DFT results

Within PET-OMAD-S (machine-learned potential), the neutral point defect Siᵢ in Ge₅Si₄C (Cm) (30 atoms per supercell, pure elements as reference) is found to have an energy of formation of -1.07 eV. Within SevenNet-l3i5 (machine-learned potential), MnSb₂O₆(112̄0) surface (P3̄1m) (7.8 Å slab) is found to have a surface energy of 1.19 J/m². Within HSE06, Hf2MoRu (P4/mmm) (remark: doubtful: it includes the strain energy of another functional's geometry) is found to have a formation energy of -0.42 eV atom⁻¹. Within PBEsol, the neutral point defect Zn_Te (site 2 of 5) in Zn₆SeTe₅ (Pm) (24-atom simulation cell) is found to have a computed energy gap between occupied and unoccupied states of 0.000 eV.